Relaxed structures from a DFT study of an ordered monolayer of the phosphonic acid C6H7O3P (R-PO(OH)2 → RPO3H* + H*, R = phenyl, H* on a surface anion) on bare MgO(100)

They can include metastable forms, forms that only their symmetry keeps from distorting, and reference structures, such as a clean host or a free molecule. Many lattices were held, and may come from another functional. Learned potentials proposed many of the starting structures, and made any amorphous part.

A slab (12 C, 14 H, 15 Mg, 21 O and 2 P atoms), relaxed in rev-vdW-DF2 with the first 10 atoms held:
64
Lattice="-5.9328 2.9664 0 -2.9664 -5.9328 0 0 0 30" pbc="T T F"
O -4.468 -4.457 1
Mg -5.951 -2.973 1.04
Mg -2.985 -2.973 1.04
O -7.435 -1.491 1
O -4.468 -1.491 1
O -1.502 -1.491 1
Mg -5.951 -0.007 1.04
Mg -2.985 -0.007 1.04
Mg -0.018 -0.007 1.04
O -4.468 1.476 1
Mg -4.425 -4.486 3.149
Mg -7.471 -1.52 3.143
O -0.014 0 3.058
Mg -4.483 1.507 3.063
O -5.941 -2.98 3.176
O -2.982 -2.975 3.212
Mg -4.493 -1.496 3.152
Mg -1.455 -1.461 3.203
O -5.982 -0.018 3.189
O -2.978 0.004 3.177
O -4.453 1.512 5.082
O -4.521 -1.466 5.234
Mg -3.02 -0.061 5.234
H -5.219 2.111 5.235
Mg -3.027 -2.863 5.342
O -4.535 -4.364 5.357
Mg -5.944 -2.925 5.386
O -1.527 -1.491 5.368
O -7.401 -1.445 5.359
Mg -5.919 0.026 5.372
H -7.909 -1.872 6.081
H -4.227 -4.713 6.232
Mg -1.4 -1.162 7.344
O -3.134 -0.028 7.333
O -5.56 0.792 7.445
O -6.516 -3.483 7.473
O -2.627 -2.87 7.526
O -3.445 -5.249 7.805
P -4.091 1.047 7.886
H -6.854 -2.401 8.33
P -2.691 -4.08 8.48
O -7.195 -1.584 8.913
H -4.823 -2.212 9.06
C -4.102 0.94 9.691
H -2.13 0.069 9.834
H -6.08 1.796 9.901
C -3.41 -3.527 10.029
C -4.467 -2.608 10.012
C -3.006 0.413 10.388
C -5.211 1.387 10.422
C -5.044 -2.186 11.207
H -5.861 -1.464 11.175
C -2.906 -3.987 11.256
H -8.011 -1.732 11.266
C -3.017 0.337 11.778
C -5.22 1.322 11.816
H -2.16 -0.087 12.305
C -4.545 -2.649 12.425
H -6.096 1.672 12.369
C -3.468 -3.538 12.451
C -4.12 0.798 12.496
H -3.069 -3.894 13.405
H -4.992 -2.303 13.362
H -4.128 0.738 13.588

A slab (12 C, 14 H, 15 Mg, 21 O and 2 P atoms), relaxed in rev-vdW-DF2 with the first 10 atoms held:
64
Lattice="-5.9328 2.9664 0 -2.9664 -5.9328 0 0 0 30" pbc="T T F"
O -4.468 -4.457 1
Mg -5.951 -2.973 1.04
Mg -2.985 -2.973 1.04
O -7.435 -1.491 1
O -4.468 -1.491 1
O -1.502 -1.491 1
Mg -5.951 -0.007 1.04
Mg -2.985 -0.007 1.04
Mg -0.018 -0.007 1.04
O -4.468 1.476 1
Mg -4.496 -4.404 3.141
O -5.943 -2.976 3.052
Mg -7.406 -1.527 3.086
Mg -1.517 -1.492 3.143
O -2.983 -2.983 3.19
Mg -4.498 -1.535 3.153
O -5.926 -0.014 3.171
O -3.001 0.004 3.216
O -0.038 0.003 3.168
Mg -4.431 1.514 3.194
O -7.391 -1.527 5.13
O -1.519 -1.495 5.208
O -4.303 -4.47 5.323
Mg -0.048 -0.096 5.26
Mg -5.987 0.039 5.253
Mg -2.959 0.037 5.32
Mg -2.869 -2.97 5.398
O -4.333 -1.49 5.403
O -4.554 1.443 5.395
H -6.807 -2.241 5.47
H -4.754 -4.243 6.169
H -4.742 -1.541 6.299
O -5.721 -0.253 7.36
O -2.79 0.603 7.413
Mg -4.605 1.567 7.413
O -2.305 -3.493 7.549
O -6.684 -2.582 7.706
O -0.488 -0.427 7.774
P -6.86 -1.094 8.015
H -2.509 -2.331 8.279
P -1.863 -0.167 8.4
O -2.615 -1.45 8.873
H -4.452 -3.244 8.987
H -5.309 0.801 9.705
C -6.684 -0.876 9.807
C -4.518 -3.783 9.932
C -1.768 0.766 9.938
H -7.981 -2.543 10.274
C -5.86 0.117 10.355
C -7.351 -1.748 10.679
C -4.404 -3.086 11.133
H -4.227 -2.01 11.11
H -2.067 -0.987 11.17
C -1.891 0.09 11.164
C -5.719 0.257 11.736
C -7.218 -1.609 12.06
H -5.063 1.035 12.135
C -4.53 -3.759 12.348
C -1.797 0.797 12.364
C -6.41 -0.603 12.592
H -7.746 -2.298 12.723
H -4.452 -3.204 13.287
H -1.902 0.264 13.313
H -6.304 -0.499 13.675

A slab (12 C, 14 H, 15 Mg, 21 O and 2 P atoms), relaxed in rev-vdW-DF2 with the first 10 atoms held:
64
Lattice="-5.9328 2.9664 0 -2.9664 -5.9328 0 0 0 30" pbc="T T F"
O -4.468 -4.457 1
Mg -5.951 -2.973 1.04
Mg -2.985 -2.973 1.04
O -7.435 -1.491 1
O -4.468 -1.491 1
O -1.502 -1.491 1
Mg -5.951 -0.007 1.04
Mg -2.985 -0.007 1.04
Mg -0.018 -0.007 1.04
O -4.468 1.476 1
Mg -4.472 -4.454 3.109
O -3.001 -2.989 3.129
Mg -4.479 -1.485 3.139
Mg -1.478 -1.498 3.148
O -5.929 0.005 3.143
Mg -4.474 1.474 3.1
O -5.97 -3.006 3.179
Mg -7.435 -1.49 3.166
O -2.977 0.03 3.171
O -0.015 -0.009 3.178
Mg -2.927 -2.912 5.246
O -7.494 -1.492 5.232
O -4.447 -1.49 5.153
O -1.466 -1.503 5.184
O -4.459 -4.39 5.345
Mg -3 -0.154 5.298
Mg -5.938 -2.813 5.373
Mg -6.005 -0.072 5.441
Mg -0.025 -0.015 5.398
O -4.448 1.486 5.481
H -4.658 -4.455 6.319
H -4.298 1.38 6.459
O -2.886 0.239 7.279
O -5.655 -2.861 7.402
O -0.362 -0.049 7.449
O -5.894 -0.32 7.506
H -7.012 0.486 7.913
O -1.948 -1.931 8.116
P -1.746 -0.375 8.075
H -8.223 -2.27 8.21
P -6.047 -1.671 8.264
O -7.532 -1.775 8.787
H -3.573 -2.93 9.39
H -3.658 1.262 9.512
C -1.798 0.201 9.772
C -5.209 -1.593 9.855
C -4.057 -2.324 10.155
C -2.884 0.963 10.223
H -5.866 2.201 10.316
H -6.746 -0.279 10.631
C -0.786 -0.178 10.668
C -5.838 -0.841 10.864
C -3.533 -2.289 11.45
C -2.957 1.337 11.564
H -2.638 -2.871 11.682
H -6.759 -3.981 11.91
C -0.869 0.197 12.008
C -5.326 -0.832 12.157
C -4.167 -1.557 12.45
C -1.956 0.952 12.455
H -0.076 -0.093 12.704
H -5.826 -0.248 12.936
H -4.98 -4.675 13.504
H -3.755 -1.545 13.463

A slab (12 C, 14 H, 18 Mg, 24 O and 2 P atoms), relaxed in rev-vdW-DF2 with the first 12 atoms held:
70
Lattice="5.9328 0 0 0 8.8991 0 0 0 30" pbc="T T F"
O 1.464 1.476 1
O 4.431 1.476 1
Mg 2.948 2.96 1.04
Mg 5.915 2.96 1.04
O 1.464 4.442 1
O 4.431 4.442 1
Mg 2.948 5.926 1.04
Mg 5.915 5.926 1.04
O 1.464 7.408 1
O 4.431 7.408 1
Mg 2.948 8.892 1.04
Mg 5.915 8.892 1.04
Mg 1.441 1.493 3.088
O 5.92 2.957 3.064
Mg 1.423 4.424 3.143
Mg 4.467 4.429 3.093
O 2.94 0.012 3.179
O 5.91 0.001 3.174
Mg 4.468 1.498 3.181
O 2.943 2.962 3.171
O 2.935 5.901 3.194
O 5.927 5.923 3.18
Mg 1.464 7.4 3.168
Mg 4.426 7.403 3.165
O 4.395 4.459 5.118
O 1.462 1.527 5.196
Mg 2.999 2.943 5.217
H 0.712 2.147 5.317
O 1.456 7.433 5.293
O 4.432 7.427 5.258
Mg 2.935 8.828 5.321
Mg 5.897 8.847 5.309
O 4.362 1.418 5.417
O 1.558 4.459 5.407
Mg 2.968 6.027 5.409
Mg 5.89 6.035 5.417
H 5.049 3.893 5.571
H 1.245 4.379 6.34
Mg 4.437 1.441 7.394
O 5.67 5.21 7.371
O 3.147 5.684 7.448
O 0.188 0.366 7.548
O 2.763 0.394 7.53
O 3.988 3.298 7.727
P 4.318 4.808 7.974
H 2.247 6.686 8.102
P 1.489 8.858 8.281
O 1.563 7.33 8.566
H 0.077 2.328 9.398
C 4.338 5.06 9.766
H 0.257 6.165 9.771
C 1.418 0.695 9.925
H 2.461 4.018 10.068
C 0.621 1.817 10.198
C 5.36 5.799 10.377
C 3.262 4.594 10.54
H 2.762 8.116 10.768
C 2.149 0.101 10.967
C 0.52 2.316 11.498
H 5.814 3.18 11.695
C 5.301 6.079 11.746
C 3.209 4.872 11.906
H 0.167 6.665 12.21
C 2.066 0.616 12.261
C 1.241 1.711 12.53
H 2.366 4.507 12.498
C 4.226 5.619 12.51
H 2.641 0.148 13.064
H 1.16 2.097 13.549
H 4.178 5.84 13.58

A slab (12 C, 14 H, 18 Mg, 24 O and 2 P atoms), relaxed in rev-vdW-DF2 with the first 12 atoms held:
70
Lattice="5.9328 0 0 0 8.8991 0 0 0 30" pbc="T T F"
O 1.464 1.476 1
O 4.431 1.476 1
Mg 2.948 2.96 1.04
Mg 5.915 2.96 1.04
O 1.464 4.442 1
O 4.431 4.442 1
Mg 2.948 5.926 1.04
Mg 5.915 5.926 1.04
O 1.464 7.408 1
O 4.431 7.408 1
Mg 2.948 8.892 1.04
Mg 5.915 8.892 1.04
Mg 1.44 1.487 3.074
O 5.914 2.964 3.066
Mg 1.426 4.419 3.138
Mg 4.452 4.427 3.102
O 2.954 0.011 3.179
Mg 4.466 1.5 3.191
O 2.942 2.96 3.176
O 2.944 5.901 3.199
O 5.923 5.924 3.187
Mg 1.482 7.411 3.169
Mg 4.422 7.412 3.159
O 5.905 8.889 3.164
O 1.473 1.438 5.111
Mg 2.935 2.912 5.244
O 4.4 4.42 5.181
O 1.554 4.512 5.34
O 1.484 7.431 5.282
O 4.44 7.416 5.281
Mg 5.92 8.836 5.288
O 4.41 1.463 5.428
H 0.766 2.03 5.444
H 5.091 3.755 5.379
Mg 2.981 6.023 5.399
Mg 5.928 6.04 5.355
Mg 2.967 8.824 5.41
H 1.232 4.224 6.224
O 5.824 5.594 7.335
Mg 4.579 1.634 7.404
O 2.179 2.764 7.401
O 2.959 0.404 7.579
O 0.425 0.829 7.617
O 3.301 5.262 7.672
H 2.72 4.451 7.787
P 1.818 1.372 8.007
O 4.89 3.367 8.245
P 4.809 4.887 8.194
H 0.471 7.025 9.312
C 1.927 1.507 9.811
C 4.926 5.547 9.862
H 3.494 0.018 9.977
H 0.37 3.002 9.977
C 5.806 6.607 10.127
C 2.872 0.741 10.512
C 1.114 2.41 10.514
H 3.466 4.171 10.693
C 4.15 5.001 10.896
C 5.913 7.112 11.425
H 0.674 7.932 11.631
C 3.012 0.892 11.894
C 1.251 2.551 11.896
C 4.254 5.516 12.188
H 3.756 0.295 12.425
H 0.613 3.263 12.428
C 5.139 6.567 12.453
C 2.204 1.797 12.587
H 3.642 5.094 12.989
H 5.226 6.962 13.468
H 2.316 1.913 13.668

A slab (12 C, 14 H, 18 Mg, 24 O and 2 P atoms), relaxed in rev-vdW-DF2 with the first 12 atoms held:
70
Lattice="5.9328 0 0 0 8.8991 0 0 0 30" pbc="T T F"
O 1.464 1.476 1
O 4.431 1.476 1
Mg 2.948 2.96 1.04
Mg 5.915 2.96 1.04
O 1.464 4.442 1
O 4.431 4.442 1
Mg 2.948 5.926 1.04
Mg 5.915 5.926 1.04
O 1.464 7.408 1
O 4.431 7.408 1
Mg 2.948 8.892 1.04
Mg 5.915 8.892 1.04
Mg 1.44 1.485 3.072
O 5.914 2.964 3.067
Mg 1.424 4.42 3.136
Mg 4.453 4.431 3.097
O 2.954 0.008 3.177
Mg 4.466 1.497 3.189
O 2.943 2.963 3.171
O 2.944 5.9 3.203
O 5.924 5.924 3.186
Mg 1.477 7.41 3.174
Mg 4.426 7.412 3.164
O 5.904 8.889 3.17
O 1.482 1.444 5.101
Mg 2.938 2.914 5.232
O 4.421 4.41 5.178
H 5.112 3.728 5.315
O 1.55 4.508 5.344
O 1.486 7.428 5.287
O 4.441 7.414 5.289
Mg 5.922 8.839 5.319
O 4.387 1.457 5.426
H 0.77 2.029 5.433
Mg 2.983 6.018 5.398
Mg 5.929 6.037 5.382
Mg 2.964 8.821 5.399
H 1.234 4.202 6.225
Mg 4.547 1.641 7.398
O 2.182 2.758 7.403
O 5.816 5.619 7.386
O 0.402 0.809 7.507
O 3.298 5.239 7.593
O 2.938 0.413 7.652
H 2.694 4.452 7.745
P 1.759 1.376 7.991
O 4.922 3.364 8.247
P 4.78 4.881 8.194
H 3.221 7.039 9.387
C 1.633 1.536 9.789
H 3.292 2.927 9.946
C 4.697 5.525 9.873
H 5.908 0.151 9.97
C 3.844 6.6 10.171
C 0.662 0.815 10.502
C 2.527 2.365 10.487
H 0.222 4.121 10.65
C 5.496 4.963 10.88
C 3.784 7.099 11.473
H 3.105 7.926 11.702
C 0.577 0.939 11.89
C 2.444 2.481 11.875
C 5.434 5.471 12.18
H 5.746 0.378 12.432
H 3.144 3.135 12.401
C 4.574 6.532 12.477
C 1.464 1.772 12.577
H 0.125 5.03 12.961
H 4.517 6.917 13.498
H 1.392 1.869 13.663

A slab (12 C, 14 H, 18 Mg, 24 O and 2 P atoms), relaxed in rev-vdW-DF2 with the first 12 atoms held:
70
Lattice="5.9328 0 0 0 8.8991 0 0 0 30" pbc="T T F"
O 1.464 1.476 1
O 4.431 1.476 1
Mg 2.948 2.96 1.04
Mg 5.915 2.96 1.04
O 1.464 4.442 1
O 4.431 4.442 1
Mg 2.948 5.926 1.04
Mg 5.915 5.926 1.04
O 1.464 7.408 1
O 4.431 7.408 1
Mg 2.948 8.892 1.04
Mg 5.915 8.892 1.04
O 2.96 0.013 3.146
O 5.896 0.01 3.148
Mg 4.425 1.453 3.101
Mg 1.465 4.452 3.147
Mg 4.434 4.451 3.08
O 2.964 5.901 3.135
O 5.896 5.906 3.147
Mg 1.454 7.428 3.143
Mg 1.47 1.446 3.175
O 2.986 2.96 3.2
O 5.878 2.959 3.181
Mg 4.433 7.425 3.17
O 1.452 1.458 5.224
O 1.459 4.467 5.199
Mg 2.894 5.988 5.226
O 1.479 7.396 5.194
O 4.39 7.4 5.214
Mg 0.105 2.953 5.251
Mg 2.827 2.985 5.389
Mg 0.047 5.987 5.351
Mg 2.874 8.825 5.418
O 4.513 1.508 5.463
O 4.423 4.406 5.451
Mg 0.029 8.786 5.452
H 4.328 1.414 6.434
H 4.527 4.574 6.428
O 5.712 5.828 7.348
O 2.934 2.979 7.406
O 2.964 0.444 7.493
O 5.852 8.403 7.537
H 0.506 0.785 8.141
P 2.489 1.75 8.181
P 5.393 7.069 8.173
H 3.426 8.03 8.17
O 0.915 1.708 8.351
O 3.833 7.136 8.452
H 1.62 5.347 9.073
H 4.694 3.308 9.262
C 3.181 1.866 9.839
C 0.225 6.84 9.787
C 1.274 5.92 9.937
C 4.279 2.709 10.076
H 1.784 0.455 10.715
H 4.875 8.273 10.79
C 2.645 1.106 10.89
C 5.703 7.568 10.898
C 1.871 5.74 11.186
H 2.695 5.03 11.295
C 4.837 2.787 11.353
H 5.692 3.445 11.528
C 0.365 7.379 12.146
C 3.204 1.191 12.165
C 1.416 6.467 12.289
C 4.299 2.03 12.396
H 2.783 0.595 12.978
H 0.007 7.95 13.007
H 1.882 6.321 13.267
H 4.734 2.097 13.397

A slab (12 C, 14 H, 21 Mg, 27 O and 2 P atoms), relaxed in rev-vdW-DF2 with the first 14 atoms held:
76
Lattice="-8.8991 2.9664 0 -2.9664 -5.9328 0 0 0 30" pbc="T T F"
O -4.468 -4.457 1
Mg -8.917 -2.973 1.04
Mg -5.951 -2.973 1.04
Mg -2.985 -2.973 1.04
O -10.401 -1.491 1
O -7.435 -1.491 1
O -4.468 -1.491 1
O -1.502 -1.491 1
Mg -8.917 -0.007 1.04
Mg -5.951 -0.007 1.04
Mg -2.985 -0.007 1.04
Mg -0.018 -0.007 1.04
O -7.435 1.476 1
O -4.468 1.476 1
O -8.916 -2.972 3.112
O -5.929 -2.965 3.139
Mg -10.406 -1.493 3.149
Mg -7.423 -1.491 3.134
Mg -4.462 -1.486 3.11
Mg -1.505 -1.477 3.086
O -8.935 0.021 3.144
Mg -4.485 1.455 3.144
Mg -4.458 -4.465 3.176
O -2.974 -2.934 3.2
O -5.94 -0.033 3.152
O -2.986 -0.046 3.2
O -0.042 -0.019 3.163
Mg -7.435 1.484 3.151
O -4.493 -4.441 5.215
Mg -8.917 -2.977 5.234
Mg -6.028 -3.021 5.214
O -10.321 -1.476 5.198
O -7.408 -1.514 5.232
Mg -8.844 -0.074 5.222
O -7.468 1.473 5.224
O -4.514 1.49 5.197
Mg -2.973 -3.121 5.427
Mg -11.782 -2.929 5.426
O -4.437 -1.537 5.433
Mg -6.041 0.066 5.405
Mg -2.991 0.15 5.432
O -1.503 -1.496 5.558
H -4.556 -1.455 6.413
H -1.52 -1.482 6.546
O -11.761 -2.807 7.43
O -5.727 -0.186 7.438
O -2.925 -3.171 7.457
O -3.221 0.324 7.523
P -2.967 -4.483 8.238
P -4.594 0.488 8.189
O -7.784 -3.848 8.319
H -5.012 -5.027 8.574
H -9.608 0.308 8.681
H -8.589 -3.582 8.815
O -4.292 -4.581 9.127
H -5.065 -2.154 9.25
C -10.525 -1.496 9.446
C -9.523 -0.518 9.393
C -4.484 -0.155 9.864
C -4.72 -1.523 10.071
H -7.629 0.158 10.181
C -8.423 -0.59 10.252
C -10.422 -2.538 10.384
H -8.243 2.636 10.435
H -6.787 -4.231 10.755
C -4.026 0.643 10.922
C -8.326 -1.625 11.182
C -9.332 -2.596 11.254
C -4.482 -2.089 11.324
H -4.626 -3.163 11.459
H -7.459 -1.68 11.845
H -9.261 -3.406 11.984
C -3.817 0.077 12.181
C -4.036 -1.289 12.379
H -3.462 0.701 13.004
H -3.847 -1.734 13.359

A slab (12 C, 14 H, 21 Mg, 27 O and 2 P atoms), relaxed in rev-vdW-DF2 with the first 14 atoms held:
76
Lattice="-8.8991 2.9664 0 -2.9664 -5.9328 0 0 0 30" pbc="T T F"
O -4.468 -4.457 1
Mg -8.917 -2.973 1.04
Mg -5.951 -2.973 1.04
Mg -2.985 -2.973 1.04
O -10.401 -1.491 1
O -7.435 -1.491 1
O -4.468 -1.491 1
O -1.502 -1.491 1
Mg -8.917 -0.007 1.04
Mg -5.951 -0.007 1.04
Mg -2.985 -0.007 1.04
Mg -0.018 -0.007 1.04
O -7.435 1.476 1
O -4.468 1.476 1
O -2.989 -2.975 3.112
Mg -10.41 -1.479 3.122
Mg -7.425 1.481 3.076
Mg -4.466 1.467 3.104
O -8.907 2.934 3.14
Mg -4.475 -4.448 3.158
O -8.917 -3.018 3.181
O -5.976 -2.985 3.154
Mg -7.442 -1.499 3.166
Mg -4.436 -1.49 3.166
Mg -1.523 -1.497 3.161
O -8.882 0.014 3.151
O -5.951 0.028 3.213
O -3 0.017 3.163
O -10.433 -1.493 5.118
Mg -3.051 -5.856 5.216
Mg -5.876 -2.933 5.248
O -7.438 -1.504 5.225
O -4.434 -1.51 5.218
O -1.446 -1.487 5.243
O -4.514 -4.456 5.266
Mg -8.989 -0.031 5.275
Mg -2.958 -3.006 5.434
Mg -8.951 -2.815 5.436
Mg -5.96 -0.15 5.382
Mg -2.898 -0.116 5.448
O -7.491 -4.369 5.507
O -7.44 1.49 5.497
H -4.349 1.337 6.46
H -7.412 1.555 6.483
O -2.424 -3.508 7.526
O -9.638 -2.596 7.504
O -8.847 -0.168 7.45
O -6.03 -0.216 7.48
O -3.47 0.002 7.465
H -7.904 -0.434 7.662
P -10.023 -1.202 7.978
H -3.769 -2.664 8.103
P -4.699 -0.612 8.135
O -4.667 -2.212 8.173
H -5.912 -4.796 9.654
H -1.747 -2.024 9.803
C -9.93 -1.104 9.77
C -4.703 -0.101 9.864
H -9.198 -3.12 10.037
C -3.705 0.759 10.344
H -6.478 -1.245 10.37
C -10.304 0.094 10.402
C -9.485 -2.19 10.535
C -5.692 -0.578 10.739
C -3.687 1.123 11.693
C -10.238 0.201 11.789
C -9.42 -2.076 11.926
H -5.872 -4.138 12.059
C -5.672 -0.209 12.083
H -1.636 -1.832 12.274
H -9.077 -2.927 12.518
C -9.796 -0.885 12.551
C -4.664 0.634 12.562
H -6.449 -0.581 12.756
H -9.748 -0.802 13.639
H -4.645 0.913 13.619

A slab (12 C, 14 H, 21 Mg, 27 O and 2 P atoms), relaxed in rev-vdW-DF2 with the first 14 atoms held:
76
Lattice="-8.8991 2.9664 0 -2.9664 -5.9328 0 0 0 30" pbc="T T F"
O -4.468 -4.457 1
Mg -8.917 -2.973 1.04
Mg -5.951 -2.973 1.04
Mg -2.985 -2.973 1.04
O -10.401 -1.491 1
O -7.435 -1.491 1
O -4.468 -1.491 1
O -1.502 -1.491 1
Mg -8.917 -0.007 1.04
Mg -5.951 -0.007 1.04
Mg -2.985 -0.007 1.04
Mg -0.018 -0.007 1.04
O -7.435 1.476 1
O -4.468 1.476 1
O -8.917 -2.964 3.125
O -5.922 -2.997 3.059
Mg -1.491 -1.474 3.058
Mg -7.447 1.475 3.113
Mg -7.413 -4.414 3.183
Mg -4.475 -4.425 3.153
O -2.978 -2.934 3.24
Mg -10.417 -1.495 3.155
Mg -7.373 -1.546 3.195
Mg -4.517 -1.528 3.166
O -8.949 0.009 3.158
O -5.934 -0.022 3.169
O -2.966 -0.031 3.217
O -0.062 0 3.152
O -7.463 1.468 5.116
Mg -8.985 -2.967 5.187
O -10.368 -1.466 5.232
Mg -8.85 -0.077 5.247
Mg -3.046 0.149 5.236
O -4.326 -4.628 5.34
O -7.445 -1.506 5.33
O -4.346 -1.372 5.348
Mg -6.047 0.053 5.311
O -4.523 1.481 5.318
Mg -2.94 -3.049 5.4
Mg -11.696 -3.01 5.548
O -1.469 -1.505 5.656
H -4.677 -4.404 6.261
H -4.671 -1.554 6.267
Mg -6.889 -2.978 6.64
H -1.53 -1.543 6.64
O -8.761 -3.085 7.427
O -3.262 -2.939 7.454
O -6.678 0.454 7.456
O -5.484 -4.201 7.627
O -8.325 2.416 7.59
O -5.532 -1.786 7.834
H -6.188 -0.232 8
P -6.929 1.979 7.979
P -4.614 -3.012 8.162
H -2.921 -4.743 9.704
H -7.648 -3.595 9.826
C -6.776 1.792 9.763
C -4.359 -3.142 9.933
H -8.841 1.181 9.998
C -3.452 -4.1 10.412
C -8.509 -3.948 10.4
H -5.738 -1.556 10.455
C -7.879 1.325 10.497
C -5.042 -2.31 10.831
C -3.235 -4.224 11.784
C -5.41 1.712 11.762
C -7.741 1.05 11.858
H -2.53 -4.973 12.154
C -4.819 -2.439 12.203
H -7.41 -4.073 12.25
H -8.601 0.686 12.425
C -6.508 1.243 12.489
C -3.919 -3.395 12.679
H -5.348 -1.783 12.9
H -6.401 1.025 13.555
H -3.746 -3.492 13.754

A slab (12 C, 14 H, 21 Mg, 27 O and 2 P atoms), relaxed in rev-vdW-DF2 with the first 14 atoms held:
76
Lattice="-8.8991 2.9664 0 -2.9664 -5.9328 0 0 0 30" pbc="T T F"
O -4.468 -4.457 1
Mg -8.917 -2.973 1.04
Mg -5.951 -2.973 1.04
Mg -2.985 -2.973 1.04
O -10.401 -1.491 1
O -7.435 -1.491 1
O -4.468 -1.491 1
O -1.502 -1.491 1
Mg -8.917 -0.007 1.04
Mg -5.951 -0.007 1.04
Mg -2.985 -0.007 1.04
Mg -0.018 -0.007 1.04
O -7.435 1.476 1
O -4.468 1.476 1
O -8.878 -2.948 3.138
Mg -10.413 -1.499 3.143
Mg -7.42 -1.483 3.068
Mg -4.465 -1.473 3.125
Mg -1.505 -1.47 3.12
O -0.037 -0.019 3.118
Mg -7.439 1.471 3.112
Mg -4.467 -4.477 3.162
O -5.948 -2.933 3.204
O -2.984 -2.925 3.194
O -8.923 -0.024 3.153
O -5.951 -0.049 3.165
O -2.997 -0.035 3.185
Mg -4.474 1.45 3.187
O -7.479 1.471 5.069
O -4.43 -4.464 5.163
O -7.463 -4.415 5.242
O -10.35 -1.481 5.186
Mg -5.97 -3.083 5.33
Mg -9.014 -3.026 5.258
Mg -8.905 -0.028 5.283
Mg -2.97 -3.117 5.362
Mg -11.78 -2.941 5.424
O -7.416 -1.518 5.534
O -1.586 -1.487 5.477
O -4.441 -1.411 5.558
Mg -2.96 0.128 5.57
Mg -5.974 0.203 5.561
H -1.281 -1.691 6.427
H -4.656 -1.696 6.499
H -7.42 -1.468 6.523
O -5.63 -2.886 7.343
O -9.016 0.296 7.27
O -8.166 2.671 7.429
O -2.548 0.474 7.549
O -6.499 0.642 7.48
O -3.396 -3.92 7.726
H -2.856 -4.786 7.827
P -7.888 1.195 7.864
P -4.985 -4.111 8.013
H -4.138 0.962 9.749
C -8.043 1.089 9.658
C -5.182 -3.972 9.791
H -0.766 -0.448 9.764
H -6.491 -0.401 9.858
H -3.305 -2.944 10.13
C -9.029 1.829 10.325
C -6.357 -4.474 10.374
C -7.25 0.187 10.382
C -4.222 -3.328 10.585
C -6.566 -4.332 11.746
C -9.213 1.682 11.7
C -7.442 0.032 11.757
C -4.434 -3.197 11.959
H -1.078 -0.69 12.209
H -4.521 1.218 12.194
H -6.831 -0.686 12.309
C -8.42 0.782 12.417
C -5.604 -3.696 12.538
H -3.677 -2.707 12.576
H -8.567 0.663 13.493
H -5.767 -3.592 13.613
